{"compound": "Ag4ICl3", "space_group": "I-42m", "method": "r²SCAN+rVV10 shifted to the HSE06 gap", "no(589 nm)": 2.04, "n (E ∥ c, λ = 589 nm)": 2.05}
{"compound": "Y3IrIn5", "space_group": "P-62m", "method": "r2SCAN", "Im ε_inter at ħω = 0.5 eV": 41, "Im ε_inter at ħω = 0.75 eV": 29, "Im ε_inter at ħω = 1 eV": 23, "Im ε_inter at ħω = 1.25 eV": 18, "Im ε_inter at ħω = 1.5 eV": 17, "Im ε_inter at ħω = 2 eV": 20}
{"compound": "Mg8Au6Al", "space_group": "R-3", "method": "r2SCAN", "Im ε_inter at ħω = 3 eV": 11, "Im ε_inter at ħω = 5 eV": 4.0}
{"compound": "NbO2F", "space_group": "P212121", "method": "r2SCAN", "Nb-site Vzz [×10²¹ V/m²]": -7.06, "asymmetry parameter of the electric field gradient at Nb": 0.09, "Nb quadrupolar coupling constant CQ (absolute value) [MHz]": 54.6, "highest-frequency Nb NQR line [MHz]": 9.10, "F-site Vzz [×10²¹ V/m²]": 8.62, "asymmetry parameter of the electric field gradient at F": 0.41}
{"compound": "Ni3Mn3Te2O16", "space_group": "Cm", "method": "r²SCAN+U", "asymptotic Curie temperature [K]": 11}
{"compound": "Y3MgC3", "space_group": "Pmma", "method": "r²SCAN+rVV10", "Y-4d N(EF) per eV per Y atom": 0.41, "C-2p N(EF) per eV per C atom": 0.11}
{"compound": "MgV4O10", "space_group": "Pm", "method": "r²SCAN+U", "asymptotic Curie temperature [K]": -78}
{"compound": "Hg2PaCl5", "space_group": "I4/mmm", "method": "r²SCAN+rVV10", "saturation magnetization [T]": 0.028, "Fermi-level spin polarization [%]": 94}
{"compound": "Mg5FeO6", "space_group": "C2/m", "method": "r²SCAN+U", "formation energy from the elements [eV/atom]": -2.77}
{"compound": "CrFe2Ir9", "space_group": "P4/mmm", "method": "r²SCAN + spin-orbit coupling", "magnetocrystalline anisotropy constant [MJ/m³]": -10.6, "MCA energy [meV per magnetic atom]": -3.6}
{"compound": "SrNb(PO4)2", "space_group": "C2/m", "method": "r2SCAN", "distance to the convex hull [meV atom⁻¹]": 33, "cohesive energy per atom [eV/atom]": 5.93, "mass density [g/cc]": 3.75}
{"compound": "YFe2B2", "space_group": "I4/mmm", "method": "r2SCAN", "Y-site Vzz [×10²¹ V/m²]": -7.68, "asymmetry parameter of the electric field gradient at Y": 0.00, "Fe-site Vzz [×10²¹ V/m²]": -0.90, "asymmetry parameter of the electric field gradient at Fe": 0.00, "B-site Vzz [×10²¹ V/m²]": 0.83, "asymmetry parameter of the electric field gradient at B": 0.00}
{"compound": "Rb3InOS2", "space_group": "C2/m", "method": "r²SCAN+rVV10", "Rb 4p PDOS per atom integrated over occupied states": 6.0, "Rb 4p-band center vs. VBM (occupied states) [eV]": -10.25, "In 5s PDOS per atom integrated over occupied states": 0.8, "In 5s-band center vs. VBM (occupied states) [eV]": -4.78, "In 5p PDOS per atom integrated over occupied states": 1.3, "In 5p-band center vs. VBM (occupied states) [eV]": -3.98}
{"compound": "ZnNiGeO4", "space_group": "Cmcm", "method": "r²SCAN+U", "a-axis hole mass mh,a [m_0]": 1.4, "mh* along b [m_0]": 3.3, "hole eff. mass (c direction) [m_0]": 3.7}
{"compound": "TiNbPdCu", "space_group": "P4mm", "method": "r2SCAN", "Ti-site Vzz [×10²¹ V/m²]": 1.41, "asymmetry parameter of the electric field gradient at Ti": 0.00, "Ti quadrupolar coupling constant CQ (absolute value) [MHz]": 8.39, "highest-frequency Ti NQR line [MHz]": 1.80, "Nb-site Vzz [×10²¹ V/m²]": 2.94, "asymmetry parameter of the electric field gradient at Nb": 0.00}
{"compound": "Hf2Ti4Ga3N3", "space_group": "C2/c", "method": "r2SCAN", "average atomic basin volume of hafnium from Bader analysis [Å^3]": 13.9, "average atomic basin volume of titanium from Bader analysis [Å^3]": 9.7, "average atomic basin volume of gallium from Bader analysis [Å^3]": 20.7, "average atomic basin volume of nitrogen from Bader analysis [Å^3]": 11.5}
{"compound": "ReO2", "space_group": "Pbcn", "method": "r2SCAN", "splitting between the top valence band and the next same-spin band [eV]": 0.00}
{"compound": "SnICl", "space_group": "Pnma", "method": "r²SCAN+rVV10", "calculated change in the smallest direct energy gap per unit volumetric strain [eV]": 0.45, "B [GPa]": 15.2}
{"compound": "Ag3AsO4", "space_group": "R3c", "method": "r²SCAN shifted to the HSE06 gap", "no(589 nm)": 2.25, "n (E ∥ c, λ = 589 nm)": 2.21}
{"compound": "Ti2Pt9Cu", "space_group": "P4/mmm", "method": "r2SCAN", "Ti-site Vzz [×10²¹ V/m²]": -0.08, "asymmetry parameter of the electric field gradient at Ti": 0.00, "Ti quadrupolar coupling constant CQ (absolute value) [MHz]": 0.493, "highest-frequency Ti NQR line [MHz]": 0.106, "Cu-site Vzz [×10²¹ V/m²]": 1.18, "asymmetry parameter of the electric field gradient at Cu": 0.00}
{"compound": "Ti6NiIn2", "space_group": "P-62m", "method": "r2SCAN", "Bader partial charge averaged over Ti sites [e]": 0.91, "Bader partial charge averaged over Ni sites [e]": -2.30, "Bader partial charge averaged over In sites [e]": -1.56}
{"compound": "Sr2ScAlS5", "space_group": "Cmc21", "method": "HSE06", "calculated bandgap [eV]": 2.97}
{"compound": "double perovskite Sm2MgIrO6", "method": "r2SCAN", "magnitude of the Ir spin magnetic moment with spin-orbit coupling, excluding 4f moments [μ_B]": 0.28}
{"compound": "BaFeAsF", "space_group": "P4/nmm", "method": "r2SCAN", "hole effective mass mh* in the (001) plane [m_0]": 0.74}